Calculated properties

Formula  Symmetry  System  Method  Magnetic moment per atom [μB per atom]
Ag3 Li1 O6 Ru2 (010) surface  C2/m, monoclinic  d_slab = 4.4 Å  LDA  0.05
LaVNiP2  I-4m2  (100) surface, 7.6 Å film  r²SCAN+rVV10  0.40
I1 La1 Ni1 O6 (11-20) surface  P312, trigonal  d_slab = 10.4 Å  PBEsol  0.11
Co2 Pt3  Fmmm, orthorhombic  -  HSE06  1.08
Au1 Ni1 Pd2 (10-10) surface  R-3m, rhombohedral  d_slab = 6.4 Å  LDA  0.33
Ge2 Ir2 Tb1 (100) surface  P4/nmm, tetragonal  d_slab = 8.3 Å  PBEsol  1.18
Al1 Cr1 Se3  P2_1/m, monoclinic  isolated sheet, layer count 1  HSE06  0.60
F6 K1 Os1 (11-20) surface  R-3, rhombohedral  d_slab = 7.5 Å  r²SCAN  0.38
Co8 Ta1  I4/mmm, tetragonal  -  HSE06  1.47
Al1 Mn1 Ni1 Ru1 (110) surface  F-43m, cubic  d_slab = 8.2 Å  SOGGA  0.95
URhIn  P-62m  -  PBEsol  0.62
Al5 Co4 Fe1 (110) surface  P4/mmm, tetragonal  d_slab = 4.0 Å  r²SCAN  0.80